Calculated properties

1. Y₄BiS₂(0 1 2) in Cmcm: DFT-r2SCAN work function 3.50 eV
2. Zr₃N₂(112̄6) in R3̄c: r2SCAN+rVV10 work function 3.04 eV
3. Zr₃Si(3 1 0) in P4₂/n: DFT-r2SCAN work function 3.40 eV
4. PtBiSb(2 0 1) in P2₁3: DFT-r2SCAN work function 4.54 eV
5. AuCu3-type ThSn₃(1 1 1) in Pm3̄m: r2SCAN+rVV10 work function 3.94 eV
6. osmium monosilicide(2 1 1) in Pm3̄m: DFT-r2SCAN work function 4.99 eV
7. FeSiB(1 5 0) in Cmcm: DFT-r2SCAN work function 4.72 eV
8. Mn₂Fe₃Al₃(0 1 0) in Immm: DFT-r2SCAN work function 4.25 eV
9. Ta7Mo5 in Cmmm, (201) surface: DFT-r2SCAN work function 4.71 eV
10. LaMg₄Ag₂(2 0 1) in P4₂/mnm: DFT-r2SCAN work function 3.58 eV
11. B33 ZrNi(1 1 1), non-spin-polarized: DFT-r2SCAN work function 3.86 eV
12. NaAg4Ga2 in P42/mnm, (111) surface: DFT-r2SCAN work function 3.80 eV